LiYF4(112) (scheelite type) with a Zr(0001) overlayer
functional: r2SCAN+rVV10
remark: this method failed a lab check: a work of adhesion's change between two substrates
reversible work per unit area to separate the interface into two free surfaces: 0.970 J m-2
adhesion energy W_ad (capped at twice the metal's surface energy): 0.966 J m-2
Young's contact angle: 120 °

monoclinic Ga2O3(100) covered by cubic Pt(110)
functional: r2SCAN+rVV10 with HSE06 band edges
remark: this method failed a lab check: a barrier's change between two metals on one substrate
Schottky barrier to the conduction band: 0.772 eV
Schottky barrier to the valence band: 3.40 eV
observed: Pt on Ga2O3 (β): Schottky barrier for electrons 1.59 eV (single crystal, (010) face, 300 K, C-V)

P63/mmc Zr(10-11) on Fm-3m MgO(100)
functional: r2SCAN+rVV10
remark: this method failed a lab check: work of separation
work per unit area to separate the interface into two free surfaces: 1.13 J m-2

tetragonal SnO2(100) on top of orthorhombic Sr2Ta2O7(010)
functional: r2SCAN+rVV10
work per unit area to separate the interface into two free surfaces: 0.519 J m-2
minimum interfacial distance: 2.56 Å
interface dipole (ID): 0.145 eV

cubic KBr(100) on top of orthorhombic Cu2MgSiSe4(010)
functional: r2SCAN+rVV10
work per unit area to separate the interface into two free surfaces: 0.221 J m-2
minimum interfacial distance: 2.55 Å
interface dipole (ID): -0.823 eV

Li4O5Te (No. 2)
functional: r2SCAN meta-GGA
formation energy from the elements: -1.93 eV atom⁻¹

cubic KI(110)/hexagonal K3P(0001) stack
functional: r2SCAN+rVV10 with HSE06 band edges
barrier height for holes going from KI to K3P: -3.44 eV
barrier height for electrons going from K3P to KI: 0.400 eV

cubic CaTe(100)/tetragonal Ca4Sb2O(001) stack
functional: r2SCAN+rVV10 with HSE06 band edges
barrier height for holes going from CaTe to Ca4Sb2O: -0.481 eV
barrier height for electrons going from Ca4Sb2O to CaTe: 0.179 eV